Computed values

| Crystal | Symmetry | System | Method | Remark | Result |
|---|---|---|---|---|---|
| 4H polytype of SiC (P6₃mc) with nitrogen substituted for 2.78% of its carbon atoms (1.3×10²¹ dopants per cm³) | - | periodically repeated neutral dopants, h site coordinated by 4 Si, r2SCAN lattice constants of the pristine host, site symmetry 3m, no SOC | LAK on r2SCAN geometries | the same calculation in HSE06 missed its lab check; another form is close in energy, and other methods may prefer it | calculated electron-induced band gap change in the pristine host (jellium model, equal carrier density) -0.034 eV; electron optical effective mass (undoped host, same electron concentration, jellium background) 0.454 m0; bare free-carrier plasmon energy of the impurity-free host with the same number of added electrons in jellium 2.02 eV |
| diamond-cubic Ge | Fd-3m | C on Ge's site, at the measured lattice, charge 0, Td symmetry | r2SCAN meta-GGA | - | C–Ge separation averaged over 4 neighbours of the defect's carbon atom (64-site supercell, single-k-point sampling) 2.115 Å; net μ_spin 0 μB |
| interstitial O at the asymmetric 86° grain boundary (8 -9 1 5)/(4 -3 -1 -15) in hcp Ru | - | site ranked 11 of 143 from the most stable by a learned potential, 0.97 solute atoms per nm² | r2SCAN meta-GGA | - | nearest-neighbour O–Ru spacing (minimum) 2.01 Å; QTAIM (Bader) atomic charge of the O solute -1.01 e; V_Voronoi(O solute) 10.9 Å^3 |
| bare amorphous InGaZnO4 | - | surface Zn atom (bonded to 3 O, and to N of the adsorbate; 1.5 Å below the adsorbate-free surface's top heavy atom) beside intact adsorbed SiMe3(NMe2), coverage 0.86 per nm² | r2SCAN+rVV10 | one small patch, and a learned potential made the glass | smallest bonded Zn–O distance 1.92 Å; distance from Zn to its farthest bonded O neighbor 2.07 Å; Zn–N(ads) bond length 2.07 Å |
| a-In–Ga–Zn–O with cation ratio In:Ga:Zn = 2:3:1 | - | Ga atom (bonded to 5 O; 4.00 Å from the defect) at an O vacancy (charge +2; the missing O was bonded to 1 In and 2 Ga; nearest metals Ga at 2.2 Å, In at 2.3 Å, Ga at 2.4 Å, Ga at 3.4 Å and Zn at 3.5 Å) | HSE06 on r2SCAN geometries | such values missed their lab check; a learned potential made the glass | ⁷¹Ga NMR quadrupolar coupling parameter C_Q 25.2 MHz |
| gas-phase dissociation Al(iBu)2 → Al(iBu) + iBu | - | - | CCSD(T)//ωB97X-D3(BJ) | not checked against measurements | bond dissociation energy (BDE) at 0 K 1.76 eV |
| otherwise H-covered Ge(001)-2×1 | - | reaction GeH4(g) → GeH3* + H* (dissociative adsorption; GeH3 goes to the Ge atom and H to the Sn atom) at the two atoms of one dimer (bare Ge and bare Sn), 2.56 nm² cell | RPBE//r2SCAN+rVV10 | r2SCAN+rVV10 missed its lab check on barriers; other bonds change too; the product isn't quite the equation's | reverse barrier height E_b,rev 0.58 eV |
| gaseous HfCl(NMe2)3 | - | name: chlorotris(dimethylamido)hafnium | ωB97M-V without VV10//ωB97X-D3(BJ) | not checked against measurements | electronic contribution to the mean static polarizability 23.9 Å^3 |
| cubic tantalum nitride | Fm-3m, cubic | shear plane (111), shear direction [11-2], remaining stresses zero | RPBE | in r2SCAN the structure is unstable, or nearly so, even before it's strained | shear force per unit deformed area at 1.4% shear strain 1.45 GPa; shear force per unit deformed area at 3.5% shear strain 3.74 GPa; shear force per unit deformed area at 7% shear strain 6.83 GPa; shear force per unit deformed area at 8.8% shear strain 8.25 GPa; shear force per unit deformed area at 9.6% shear strain 8.51 GPa; shear force per unit deformed area at 10.5% shear strain 8.22 GPa |
| OH(ads) on clean Rh(111) | - | molecularly adsorbed at 1.01 per nm² | rev-vdW-DF2 | the same calculation in r2SCAN+rVV10 missed its lab check | adsorption energy (negative if bound) -3.12 eV |
| gas-phase dissociative ionization e⁻ + InMe(OEt) → InMe⁺ + OEt + 2 e⁻ | - | - | CCSD(T)//ωB97X-D3(BJ) | not checked against measurements; a structure keeps a stray imaginary mode | 0 K thermochemical limit for the reaction 9.28 eV |
| one added water molecule (whole or as two hydroxyls) in amorphous In-Ga-Zn oxide (In:Ga:Zn = 1:1:4) | - | charge 0, as two hydroxyls, with O bonded to In at 2.12 Å, In at 2.23 Å, and O bonded to Zn at 1.97 Å, In at 2.20 Å, Zn at 2.43 Å | r2SCAN meta-GGA | a learned potential made the glass | highest local vibrational mode frequency of the defect (harmonic, frozen host) 3762 cm^-1; mean Bader charge on those oxygen atoms -1.27 e |
| bixbyite indium oxide | - | Fe on the In site, In site symmetry S6, defect charge 0, unpaired e⁻: 5 | r2SCAN meta-GGA | - | d(Fe–O) for the 6 closest O atoms 2.08 Å; stretching force constant between iron and each of its 6 nearest oxygen atoms 1.2 eV/Å² |
| electron-impact cracking of SnOCl gas to SnO⁺ + Cl + 2e⁻ | - | - | r2SCAN-D4//ωB97X-D3(BJ) | not checked against measurements | 0 K thermochemical limit for the reaction 11.68 eV |
| the aqueous cleavage of the Si-C bond of Si(OH)3-CH2Cl (a cluster model of a low-k film, as made or after a plasma) by OH⁻ | - | 3 further explicit waters, etchant at 1 mol/L, associative path | PBE0-D3(BJ)/SMD//B3LYP-D4 | this method missed its lab check | Gibbs energy change ΔG for forming the prereaction complex from the separated reactants at 25 °C -15.7 kJ mol⁻¹; ΔG‡(TS1) vs. separated reactants (Si–O formation + H transfer, 25 °C) 45.6 kJ mol⁻¹; G_rel of the intermediate (adduct, 25 °C, separated reactants as reference) 19.5 kJ mol⁻¹; relative free energy of TS2 at 25 °C (Si-C cleavage and H transfer, separated reactants taken as zero) 84.8 kJ mol⁻¹; free energy of the product complex with respect to the isolated reactants at 25 °C -103.3 kJ mol⁻¹ |
| cubic titanium nitride | Fm-3m, cubic | interstitial O diffusion | r2SCAN + harmonic transition-state theory | not checked against measurements; most of the impurity would be trapped at vacancies, so a measured diffusivity would be lower | log₁₀ D (D in m²/s) at 100 °C -23.3; log₁₀ D (D in m²/s) at 400 °C -15.5; log₁₀ D (D in m²/s) at 800 °C -11.9; activation energy for diffusion from the Arrhenius slope at 400 °C 1.29 eV; log10 of the diffusion pre-exponential factor D_0 (m²/s) at 400 °C -5.8 |